Calculated properties

r²SCAN-D4//ωB97X-D3(BJ) run on gas-phase reaction Hf(CH3O)(MeCp)2(CH3) + cyclo[NHSiH2NHSiH2] → Hf(cyclo[NSiH2NHSiH2])(MeCp)2(CH3) + CH3OH, second reactant: a molecular model of a silazane ring of two Si; surface modeled: silicon nitride (remark: not checked against measurements; a structure keeps a stray imaginary mode; part of the path wasn't followed, so the barrier may be higher) finished: enthalpy of activation at 298 K (singlet pathway, from separated reactants) = 41.7 kJ mol⁻¹
PW6B95-D3(BJ)//ωB97X-D3(BJ) run on the gas-phase abstraction RhCl3 + SiCl3 → RhCl2 + SiCl4 (remark: the same calculation in ωB97M-V missed its lab check on activation energies; a ground state's spin is unsure) finished: 298 K activation enthalpy for the doublet channel measured from the separated-reactant asymptote = -39.1 kJ mol⁻¹
ωB97M-V run on gas-phase reaction WF5 + NH3 → WF4(NH2) + HF (remark: not checked against measurements; the reactants first form a complex; the barrier from the reactants' complex may be much higher) finished: single-step enthalpy of the transition state relative to separated reactants at 298 K = -12.8 kJ mol⁻¹, apparent Gibbs free energy barrier of the single step at 298 K and 1 bar, relative to infinitely separated reactants = 37 kJ mol⁻¹, apparent Gibbs free energy barrier of the single step at 500 K and 1 bar, relative to infinitely separated reactants = 70 kJ mol⁻¹, apparent Gibbs free energy barrier of the single step at 700 K and 1 bar, relative to infinitely separated reactants = 102 kJ mol⁻¹, activation entropy at 298 K and 1 bar for a single step, relative to separated reactants = -166 J/(mol K)
CCSD(T)//ωB97X-D3(BJ) run on the gas-phase oxidative addition MoI4 + HCl → MoHClI4 (remark: the same calculation in ωB97M-V missed its lab check on activation energies; its basis overbinds saddles with such heavy atoms, so the barrier is probably too low) finished: enthalpy of activation at 298 K (singlet pathway, from separated reactants) = 112.2 kJ mol⁻¹
ωB97M(2)//PBE0-D3(BJ) run on gas-phase reaction SiH3OCH(CH2N(CH3)2)(CH3) → Hdmap + SiH2, Hdmap: 1-dimethylamino-2-propanol (remark: the same calculation in ωB97M-V missed its lab check on main-group barriers; the saddle lies below the separated products) finished: enthalpy of activation at 298 K for a single step = 260.3 kJ mol⁻¹
PW6B95-D3(BJ)//ωB97X-D3(BJ) run on gas-phase reaction HF + Si(NH2)(OSiH3)3 → NH3 + SiF(OSiH3)3, second reactant: a molecular model of an amino group on oxide; surface modeled: silicon oxynitride (remark: not checked against measurements) finished: enthalpy of activation at 298 K (singlet pathway, from separated reactants) = 3.6 kJ mol⁻¹
ωB97M(2)//PBE0-D3(BJ) run on the gas-phase reaction Ge(NEt2)4 + HF → GeF(NEt2)3 + HNEt2 (remark: not checked against measurements; the reactants first form a complex; the barrier from the reactants' complex may be much higher) finished: single-step enthalpy of the transition state relative to separated reactants at 298 K = -1.7 kJ mol⁻¹
r²SCAN-D4//PBE0-D3(BJ) run on gas-phase reaction Sb(vinyl)3 → SbH(vinyl)2 + C2H2 (remark: not checked against measurements) finished: ΔH‡ (298 K), one step = 274.0 kJ mol⁻¹
ωB97M-V//PBE0-D3(BJ) run on gas-phase reaction SiF4 + H2O → SiF3(OH) + HF (remark: not checked against measurements; the barrier from the reactants' complex may be much higher) finished: single-step enthalpy of the transition state relative to separated reactants at 298 K = 92.6 kJ mol⁻¹, apparent Gibbs free energy barrier of the single step at 298 K and 1 bar, relative to infinitely separated reactants = 133 kJ mol⁻¹, apparent Gibbs free energy barrier of the single step at 500 K and 1 bar, relative to infinitely separated reactants = 160 kJ mol⁻¹, apparent Gibbs free energy barrier of the single step at 700 K and 1 bar, relative to infinitely separated reactants = 188 kJ mol⁻¹
ωB97M(2)//PBE0-D3(BJ) run on gas-phase reaction ZrMe4 + NH3 → ZrMe3(NH2) + CH4 (remark: not checked against measurements; the barrier from the reactants' complex may be much higher) finished: single-step enthalpy of the transition state relative to separated reactants at 298 K = 30.9 kJ mol⁻¹
ωB97M(2)//ωB97M-V run on the gas-phase reaction SiH3OC(CF3)(CHC(CF3)(O)) → SiHOC(CF3)(CHC(CF3)(O)) + H2 (remark: the same calculation in ωB97M-V missed its lab check on main-group barriers) finished: enthalpy of activation at 298 K for a single step = 268.7 kJ mol⁻¹
PW6B95-D3(BJ)//ωB97X-D3(BJ) run on gas-phase reaction Al(CH3CH(CH3)O)(CH3)2 + SiF(OH)(OSiH3)2 → Al(OSiF(OSiH3)2)(CH3CH(CH3)O)(CH3) + CH4, second reactant: a molecular model of a silanol beside a fluoride; surface modeled: silica (remark: not checked against measurements) finished: enthalpy of activation at 298 K (singlet pathway, from separated reactants) = -46.0 kJ mol⁻¹
ωB97M-V//PBE0-D3(BJ) run on the gas-phase reaction Ir(Me-amd)3 + H2O → Ir(OH)(Me-amd)2 + HMe-amd, Me-amd: N,N'-dimethylacetamidinato (remark: not checked against measurements; the saddle lies below the separated products; the barrier from the reactants' complex may be much higher) finished: single-step enthalpy of the transition state relative to separated reactants at 298 K = 51.1 kJ mol⁻¹, apparent Gibbs free energy barrier of the single step at 298 K and 1 bar, relative to infinitely separated reactants = 108 kJ mol⁻¹, apparent Gibbs free energy barrier of the single step at 500 K and 1 bar, relative to infinitely separated reactants = 144 kJ mol⁻¹, apparent Gibbs free energy barrier of the single step at 700 K and 1 bar, relative to infinitely separated reactants = 180 kJ mol⁻¹
ωB97M-V//PBE0-D3(BJ) run on gas-phase reaction Al(C2H5)2Br → AlH(C2H5)Br + C2H4 (remark: this method missed its lab check on main-group barriers) finished: enthalpy of activation at 298 K for a single step = 138.7 kJ mol⁻¹
PW6B95-D3(BJ)//ωB97X-D3(BJ) run on silylation channel of the gas-phase TaF5 + SiHCl3 reaction leading to Ta(SiCl3)F4 + HF (remark: not checked against measurements; the saddle lies below the separated products) finished: enthalpy of activation at 298 K (singlet pathway, from separated reactants) = 164.1 kJ mol⁻¹
r²SCAN-D4//ωB97X-D3(BJ) run on gas-phase reaction HfCpCl3 + SiF(OH)(OSiH3)2 → Hf(OSiF(OSiH3)2)CpCl2 + HCl, second reactant: a molecular model of a silanol beside a fluoride; surface modeled: silica (remark: not checked against measurements; the saddle lies below the separated products) finished: enthalpy of activation at 298 K (singlet pathway, from separated reactants) = -10.2 kJ mol⁻¹
PW6B95-D3(BJ)//ωB97X-D3(BJ) run on gas-phase reaction Hf(CH3)2Cp2 + C6H5OH → Hf(OC6H5)(CH3)Cp2 + CH4, second reactant: a molecular model of a phenolic hydroxyl; surface modeled: an oxidised carbon mask, or a resist (remark: not checked against measurements) finished: enthalpy of activation at 298 K (singlet pathway, from separated reactants) = 15.6 kJ mol⁻¹
ωB97M-V//PBE0-D3(BJ) run on gas-phase reaction Zr(OMe)4 + HF → ZrF(OMe)3 + MeOH (remark: not checked against measurements; the reactants first form a complex; the barrier from the reactants' complex may be much higher) finished: single-step enthalpy of the transition state relative to separated reactants at 298 K = -43.3 kJ mol⁻¹, apparent Gibbs free energy barrier of the single step at 298 K and 1 bar, relative to infinitely separated reactants = -4 kJ mol⁻¹, apparent Gibbs free energy barrier of the single step at 500 K and 1 bar, relative to infinitely separated reactants = 23 kJ mol⁻¹, apparent Gibbs free energy barrier of the single step at 700 K and 1 bar, relative to infinitely separated reactants = 50 kJ mol⁻¹
PW6B95-D3(BJ)//ωB97X-D3(BJ) run on gas-phase protolysis Ru(C2H5)Cp(CO)2 + CH3CH(CH3)OH → Ru(CH3CH(CH3)O)Cp(CO)2 + C2H6 (remark: the same calculation in ωB97M-V missed its lab check on activation energies) finished: enthalpy of activation at 298 K (singlet pathway, from separated reactants) = 205.3 kJ mol⁻¹
PBE0-D3(BJ) run on gas-phase reaction GeH4 → GeH2 + H2 (remark: the same calculation in ωB97M-V missed its lab check) finished: ΔH‡ (298 K), one step = 198.6 kJ mol⁻¹, single-step entropy of the transition state relative to the reactants at 298 K and 1 bar = 22 J/(mol K)
ωB97M(2)//PBE0-D3(BJ) run on gas-phase reaction Sc(OEt)3 + H2O → Sc(OH)(OEt)2 + EtOH (remark: not checked against measurements; the saddle lies below the separated products; the reactants first form a complex; the barrier from the reactants' complex may be much higher) finished: single-step enthalpy of the transition state relative to separated reactants at 298 K = -70.7 kJ mol⁻¹
ωB97M(2)//PBE0-D3(BJ) run on gas-phase reaction CoCp2 + H2 → CoCpH + CpH (remark: not checked against measurements; the saddle lies below the separated products; a ground state's spin is unsure; the products need a change of spin; oxidative addition wasn't searched) finished: single-step enthalpy of the transition state relative to separated reactants at 298 K = 165.8 kJ mol⁻¹
ωB97M-V//ωB97X-D3(BJ) run on gas-phase reaction Mo(CO)5 + Si(OH)(CH3)(OSiH3)2 → MoH(OSi(CH3)(OSiH3)2)(CO)5, second reactant: a molecular model of a silanol beside a methyl; surface modeled: a low-k organosilicate (remark: not checked against measurements) finished: enthalpy of activation at 298 K (singlet pathway, from separated reactants) = 62.8 kJ mol⁻¹
r²SCAN-D4//PBE0-D3(BJ) run on gas-phase reaction B(OMe)3 + H2O → B(OH)(OMe)2 + MeOH (remark: not checked against measurements; the barrier from the reactants' complex may be much higher) finished: single-step enthalpy of the transition state relative to separated reactants at 298 K = 81.9 kJ mol⁻¹